First-principles data

Compound	Space group	Method	Calculated bandgap [eV]
PdAgS4	P2/c	HISS	0.00